ωB97M-V//ωB97X-D3(BJ) predicts that the gas-phase dissociation Y(NHMe)3⁺ → Y(NHMe)2⁺ + NHMe (remark: not checked against measurements) has a D(0 K) of 1.74 eV. ωB97M-V//ωB97X-D3(BJ) gives the gas-phase dissociation TaCl4(NiPr2)⁺ → TaCl4⁺ + NiPr2 (remark: not checked against measurements; the ion is at best metastable) a D(0 K) of 2.21 eV. ωB97M-V//ωB97X-D3(BJ) predicts that the gas-phase dissociation MoO2H(iPr-amd)⁻ → MoO2H + iPr-amd⁻ (iPr-amd: N,N'-diisopropylacetamidinato) (remark: not checked against measurements) has a D(0 K) of 3.80 eV. ωB97M-V//ωB97X-D3(BJ) gives the gas-phase dissociation NbF5(NMe3)⁺ (in loosely held pieces) → NbF4(NMe3)⁺ + F (remark: not checked against measurements) a D(0 K) of 3.48 eV. ωB97M-V//ωB97X-D3(BJ) gives the gas-phase dissociation MnCp(CO)(PF3)⁻ → MnCp(CO) + PF3⁻ (remark: not checked against measurements) a D(0 K) of 2.68 eV. ωB97M-V//ωB97X-D3(BJ) predicts that the gas-phase dissociation Se(NH2)(OtBu)⁺ → Se(NH2)⁺ + OtBu (remark: not checked against measurements; spin-contaminated) has a D(0 K) of 2.98 eV. ωB97M-V//ωB97X-D3(BJ) predicts that the gas-phase dissociation Cr(CO)5(SMe2)⁺ → Cr(CO)4(SMe2) + CO⁺ (remark: not checked against measurements; far from the other functionals; the double hybrid and the other functionals disagree) has a D(0 K) of 8.81 eV. ωB97M-V//ωB97X-D3(BJ) predicts that the gas-phase dissociation Nb(SiMe3)Cl4⁻ → Nb(SiMe3)Cl3⁻ + Cl (remark: not checked against measurements) has a D(0 K) of 3.67 eV. ωB97M-V//ωB97X-D3(BJ) gives the gas-phase dissociation Te(tBu)Cl⁻ → Te(tBu)⁻ + Cl (remark: not checked against measurements) a D(0 K) of 2.45 eV. ωB97M-V//ωB97X-D3(BJ) gives the gas-phase dissociation CoEt(CO)4⁺ → Co(CO)4⁺ + C2H5 (remark: not checked against measurements; far from the other functionals; the double hybrid and the other functionals disagree; a ground state's spin is unsure) a D(0 K) of 1.25 eV. ωB97M-V//ωB97X-D3(BJ) predicts that the gas-phase dissociation NbF5(SMe2)⁻ → NbF5⁻ + Me2S (remark: not checked against measurements) has a D(0 K) of 0.56 eV. ωB97M-V//ωB97X-D3(BJ) gives the gas-phase dissociation Se(NH2)(NEt2)⁺ → Se(NEt2)⁺ + NH2 (remark: not checked against measurements; the ion is at best metastable) a D(0 K) of 2.47 eV. ωB97M-V//ωB97X-D3(BJ) gives the gas-phase dissociation MoF5(hmds)⁺ → MoF4(hmds) + F⁺ (hmds: bis(trimethylsilyl)amido) (remark: not checked against measurements; the ion is at best metastable) a D(0 K) of 11.21 eV. ωB97M-V//ωB97X-D3(BJ) predicts that the gas-phase dissociation La(NMe2)2(OH)⁺ → La(NMe2)2 + OH⁺ (remark: not checked against measurements) has a D(0 K) of 11.70 eV. ωB97M-V//ωB97X-D3(BJ) predicts that the gas-phase dissociation MgCp(vinyl)⁻ → Mg(vinyl)⁻ + Cp (remark: not checked against measurements; the ion is at best metastable) has a D(0 K) of 2.53 eV. ωB97M-V//ωB97X-D3(BJ) gives the gas-phase dissociation MoCl4(thf)2⁺ → MoCl3(thf)2 + Cl⁺ (thf: tetrahydrofuran) (remark: not checked against measurements; far from the other functionals) a D(0 K) of 8.18 eV. ωB97M-V//ωB97X-D3(BJ) gives NO neutral loss (Fe(NO)₂⁻ → Fe(NO)⁻, gas phase) (remark: not checked against measurements; spin-contaminated) a D(0 K) of 2.69 eV. ωB97M-V//ωB97X-D3(BJ) gives the gas-phase dissociation PtCl2(PMe3)⁻ → PtCl(PMe3) + Cl⁻ (remark: not checked against measurements; includes a large, rough spin-orbit shift) a D(0 K) of 1.42 eV. ωB97M-V//ωB97X-D3(BJ) predicts that the gas-phase dissociation W(CO)4(PMe3)⁺ → W(CO)4 + PMe3⁺ (remark: not checked against measurements; far from the other functionals) has a D(0 K) of 2.98 eV. ωB97M-V//ωB97X-D3(BJ) predicts that the gas-phase dissociation CrO2(OH)(OiPr)⁻ → CrO2(OiPr)⁻ + OH (remark: not checked against measurements; the double hybrid and the other functionals disagree) has a D(0 K) of 3.45 eV. ωB97M-V//ωB97X-D3(BJ) predicts that the gas-phase dissociation Ga(SMe)3⁺ → Ga(SMe)2 + SMe⁺ (rearranged) (remark: not checked against measurements) has a D(0 K) of 2.56 eV. ωB97M-V//ωB97X-D3(BJ) predicts that the gas-phase dissociation MoO2(NH2)(iPr-amd)⁻ → MoO2(NH2) + iPr-amd⁻ (iPr-amd: N,N'-diisopropylacetamidinato) (remark: not checked against measurements) has a D(0 K) of 2.93 eV. ωB97M-V//ωB97X-D3(BJ) predicts that the gas-phase dissociation SbH2(OtBu)⁺ → SbH(OtBu)⁺ + H (remark: not checked against measurements; the ion is at best metastable) has a D(0 K) of 1.48 eV. ωB97M-V//ωB97X-D3(BJ) predicts that the gas-phase dissociation ScCp2H⁺ (rearranged) → ScCp2 + H⁺ (remark: not checked against measurements) has a D(0 K) of 9.31 eV. ωB97M-V//ωB97X-D3(BJ) gives the gas-phase dissociation AlCl2(iPr-amd)⁻ → AlCl(iPr-amd) + Cl⁻ (iPr-amd: N,N'-diisopropylacetamidinato) (remark: not checked against measurements; the ion is at best metastable; a dipole-bound anion wouldn't show in this basis) a D(0 K) of 1.86 eV. ωB97M-V//ωB97X-D3(BJ) gives the gas-phase dissociation Ti(OMe)3(OSiMe3)⁻ → Ti(OMe)2(OSiMe3)⁻ + OCH3 (remark: not checked against measurements) a D(0 K) of 4.23 eV. ωB97M-V//ωB97X-D3(BJ) predicts that the gas-phase dissociation MgCp(OtBu)⁻ → Mg(OtBu)⁻ + Cp (remark: not checked against measurements; the ion is at best metastable) has a D(0 K) of 2.23 eV. ωB97M-V//ωB97X-D3(BJ) gives the gas-phase dissociation SbCl3(PMe3)⁺ (in loosely held pieces) → SbCl2(PMe3)⁺ + Cl (remark: not checked against measurements) a D(0 K) of 1.41 eV. ωB97M-V//ωB97X-D3(BJ) predicts that the gas-phase dissociation Mg(OH)(dmap)⁻ → Mg(dmap) + OH⁻ (dmap: 1-dimethylamino-2-propoxo) (remark: not checked against measurements; the ion is at best metastable; a dipole-bound anion wouldn't show in this basis) has a D(0 K) of 3.05 eV. ωB97M-V//ωB97X-D3(BJ) predicts that the gas-phase dissociation Mg(iPr)2⁻ → Mg(iPr)⁻ + iPr (remark: not checked against measurements) has a D(0 K) of 1.37 eV. ωB97M-V//ωB97X-D3(BJ) gives the gas-phase dissociation Ge(hmds)(OH)⁺ → Ge(OH) + hmds⁺ (rearranged) (hmds: bis(trimethylsilyl)amido) (remark: not checked against measurements) a D(0 K) of 1.40 eV. ωB97M-V//ωB97X-D3(BJ) gives the gas-phase dissociation TeCl(OSiMe3)⁻ → TeCl⁻ + OSiMe3 (remark: not checked against measurements) a D(0 K) of 2.65 eV.